DFT results

crystal	symmetry	method	average Fr Bader charge [e]	average Th Bader charge [e]	average F Bader charge [e]
Fr2ThF7	C2/c	DFT-r2SCAN	0.95	3.04	-0.71